Computed values

When AgLa3O6 (space group P2/m) is calculated with r2SCANh, the computed gap between filled and empty levels is 2.246 eV.
When In substituting for Sn in ZnSnPSb (space group I212121) (1 in 8) is calculated with r²SCAN, the computed gap between filled and empty levels is 0.000 eV.
When CdCu2S3SeSn (space group Cm) is calculated with HSE, the computed gap between filled and empty levels is 0.978 eV.
When neutral interstitial Bi (Bi_{i}) in Bi2F8Fe (space group C2/m) (33-atom cell) is calculated with HISS, the computed gap between filled and empty levels is 1.372 eV, the net spin moment of the cell is 13 μB and the largest spin moment on one atom is 3.635 μB.
When a neutral O interstitial in Cd5HgSe4Te2 (space group P3m1) (36-atom cell) is calculated with B3PW91 (remark: doubtful: the run may have ended in a false, metastable or unconverged electronic or spin state), the computed gap between filled and empty levels is 0.076 eV.
We ran DD-r2SCANH on a neutral N vacancy (3-fold site) in HPN2 (space group P212121) (32-atom cell) and found that its computed gap between filled and empty levels is 3.768 eV, its net spin moment of the cell is 1 μB and its largest spin moment on one atom is 0.272 μB.
We ran HSE on P substituting for Se (PSe) in SSeTe2W2 (space group P3m1) (1 in 4) and found that its computed gap between filled and empty levels is 0.000 eV.
We ran r²SCAN on Al substituting for Ga (AlGa) (site 1 of 2) in ordered In0.75Ga0.25As (space group Cm) (1 in 6) and found that its computed gap between filled and empty levels is 0.095 eV.
When a neutral Co-on-Sc antisite defect (CoSc) in Co2NbSb2Sc (space group Pmn21) (24-atom cell) is calculated with MS0, the computed gap between filled and empty levels is 0.192 eV.
We ran HSE on a neutral In-on-P antisite defect (InP) (site 1 of 4) in ordered In0.25Al0.75P (space group Pm) (32-atom cell) and found that its computed gap between filled and empty levels is 0.597 eV, its net spin moment of the cell is 2 μB and its largest spin moment on one atom is 0.355 μB.
When Ru substituting for In (RuIn) in roquesite (CuInS2) (1 in 8) is calculated with GGA-PBEsol, the computed gap between filled and empty levels is 0.000 eV.
When neutral O in an interstitial position (O_{i}) in CsF6FeGa (space group P312) (27-atom cell) is calculated with CAM-B3LYP, the computed gap between filled and empty levels is 2.420 eV, the net spin moment of the cell is 14 μB and the largest spin moment on one atom is 4.272 μB.
We ran HSE on N substituting for O (NO) in Cl5Cs2MoO (space group I4mm) (1 in 4) and found that its computed gap between filled and empty levels is 1.734 eV, its net spin moment of the cell is 3 μB and its largest spin moment on one atom is 0.499 μB.
We ran SOGGA on Ni substituting for Zn (NiZn) in zincblende OZn (1 in 27) and found that its computed gap between filled and empty levels is 0.000 eV.
When Hf substituting for vanadium (Hf_{V}) (site 1 of 3) in S8V5 (space group C2/m) (1 in 10) is calculated with GGA-PBEsol (remark: doubtful: the moment doesn't fit the electron count, so bands are partly filled on this k-mesh), the computed gap between filled and empty levels is 0.000 eV.
When P substituting for Se (PSe) (site 4 of 4) in Sb4Se7Sn (space group P-3m1) (1 in 28) is calculated with optPBE-vdW, the computed gap between filled and empty levels is 0.000 eV.
We ran HSE on Bi substituting for Ge (BiGe) (site 2 of 4) in Ge3Si2Sn (space group P-4m2) (1 in 12) and found that its computed gap between filled and empty levels is 0.000 eV.
When Be substituting for S (BeS) (site 3 of 3) in S3Ti (space group P21/m) (1 in 24) is calculated with HSE (remark: doubtful: the moment doesn't fit the electron count, so bands are partly filled on this k-mesh), the computed gap between filled and empty levels is 0.000 eV, the net spin moment of the cell is 1 μB and the largest spin moment on one atom is 0.370 μB.
When Hg substituting for In (HgIn) (6-fold site) in brownmillerite In2O5Sr2 (1 in 8) is calculated with HSE, the computed gap between filled and empty levels is 0.972 eV, the net spin moment of the cell is 1 μB and the largest spin moment on one atom is 0.255 μB.
We ran DFT-LDA on P substituting for O (PO) (next to 1 Nb) in wolframite InNbO4 (1 in 16) and found that its computed gap between filled and empty levels is 0.443 eV.
We ran SCAN+rVV10 on Bi substituting for P in black P (space group Cmce) (1 in 24) and found that its computed gap between filled and empty levels is 0.146 eV.
We ran PBEsol0 on a neutral As-on-Al antisite defect (AsAl) (site 4 of 7) in Al7AsP6 (space group R3m) (56-atom cell) and found that its computed gap between filled and empty levels is 0.972 eV, its net spin moment of the cell is 0.000 μB and its largest spin moment on one atom is 0.000 μB.
We ran SOGGA11 on a neutral vacancy on the Ge sublattice (VGe) (site 3 of 7) in ordered Sn0.4375Ge0.4375Si0.125 (space group P3m1) (48-atom cell) and found that its computed gap between filled and empty levels is 0.000 eV.
When P substituting for C (PC) in CSY2 (space group R-3m) (1 in 7) is calculated with DFT-LDA, the computed gap between filled and empty levels is 0.000 eV.
When Bi2OSr4 (space group P21/m) is calculated with GGA-PBEsol, the computed gap between filled and empty levels is 0.113 eV.
When Ge8Si3Sn (space group P3m1) is calculated with HSE, the computed gap between filled and empty levels is 0.157 eV.
We ran rVV10 on Se4Sn5 (space group P21/c) and found that its computed gap between filled and empty levels is 0.000 eV.
We ran DFT-LDA on In substituting for Mg (InMg) in trirutile-type Bi2MgO6 (25% In) and found that its computed gap between filled and empty levels is 0.000 eV.
We ran DFT-LDA on Cd substituting for Li (CdLi) in BeLiSb (space group Cmc21) (1 in 8) and found that its computed gap between filled and empty levels is 0.000 eV.
We ran GGA-PBEsol on As3Ga2In2P (space group Pm) and found that its computed gap between filled and empty levels is 0.067 eV.
We ran B1WC on neutral H in an interstitial position (H_{i}) in ORb2 (space group R-3m) (24-atom cell) and found that its computed gap between filled and empty levels is 0.000 eV.
We ran DD-r2SCANH on Ti substituting for Al (TiAl) in Al2P4Sr3 (space group C2/c) (25% Ti) and found that its computed gap between filled and empty levels is 1.128 eV, its net spin moment of the cell is 1 μB and its largest spin moment on one atom is 0.742 μB.